{"formula": "Na₂LiWO₃F₃", "sg": "R3", "xc": "r²SCAN", "remark": "doubtful: the cell and its end members may not have kept one structure", "energy relative to the composition-weighted average of Na₃WO₃F₃ and Li₃WO₃F₃ in their R3 forms [meV per atom]": 8.832}
{"formula": "γ-Ni₂SiO₄", "case": "Ir_Si, 1-in-4 replacement", "xc": "LDA+U", "net spin magnetic moment per cell [μ_B]": 15, "highest spin moment of any atom [μ_B]": 1.692}
{"formula": "MnCo3B2", "sg": "Fmm2", "case": "(110) surface, 3.6 Å film", "xc": "PBEsol", "surface energy γ [J m-2]": 3.0}
{"formula": "LuPdSi", "sg": "Fdd2", "xc": "r²SCAN", "density of states N(E) averaged over approximately EF ± 0.4 eV [states/eV per atom]": 0.522}
{"formula": "Ta3NbSn8", "sg": "P422", "xc": "r²SCAN", "density of states N(E) averaged over approximately EF ± 0.4 eV [states/eV per atom]": 0.520, "energy relative to the composition-weighted average of TaSn₂ and NbSn₂ in their I4/mcm forms [meV per atom]": -0.913}
{"formula": "Zn₄P₆N₁₂Se", "sg": "I4̄3m", "case": "neutral Vac_N, 46-atom simulation cell, with respect to the elemental phases", "xc": "PBEsol", "formation energy [eV]": 3.8}
{"formula": "RbTlI₂", "sg": "R3m", "xc": "PBEsol", "remark": "without LO-TO splitting", "maximum zone-center phonon frequency (no LO-TO splitting) [cm⁻¹]": 80}
{"formula": "Au₄In₂SnSb", "sg": "I4/mmm", "case": "Bi_Sn, 1-in-4 replacement", "xc": "SOGGA", "density of states N(E) averaged over approximately EF ± 0.4 eV [states/eV per atom]": 0.422}
{"formula": "TiMo₂S₆", "sg": "Cm", "case": "Sb_Mo (site 2 of 2), 1-in-6 replacement", "xc": "LDA", "remark": "doubtful: it includes the strain energy of another functional's geometry", "substitution energy [eV]": 4.3}
{"formula": "ordered Ba₀.₅Sr₁.₅SnO₄", "sg": "Amm2", "xc": "HSE06", "remark": "doubtful: the cell and its end members may not have kept one structure", "energy relative to the composition-weighted average of Ba₂SnO₄ and Sr₂SnO₄ in their I4/mmm forms [meV per atom]": 8.426}
{"formula": "Fe3IrSi4", "sg": "R3", "case": "Ge substituting for Si (next to 6 Fe, 1 Ir and 6 Si), 1 in 16", "xc": "PBEsol", "substitution energy [eV]": 0.9}
{"formula": "Cd5ZnS2Se4", "sg": "P31m", "case": "(10-10) surface, 18.9 Å film", "xc": "r²SCAN", "E_vac − E_CBM [eV]": 4.3}
{"formula": "SbTeBr", "sg": "C2/m", "xc": "HSE06+D3(BJ)", "theoretical largest energy gap near the Fermi level [eV]": 1.193, "theoretical ε(lowest unoccupied) − ε(highest occupied) [eV]": 1.193}
{"formula": "PbAt₂", "sg": "P6₃mc", "case": "2D sheet, 4-layer", "xc": "rVV10", "cleaving energy [J m-2]": 0.3}
{"formula": "(001) LuBiO₄ surface", "sg": "P2₁/c", "case": "t_film = 7.6 Å", "xc": "HSE06", "ionization potential (IP) [eV]": 7.3}
{"formula": "(110) Nb₅CrMn₄ surface", "sg": "P4/mmm", "case": "t_film = 6.4 Å", "xc": "HSE06", "magnetic moment per atom [μ_B/atom]": 0.8}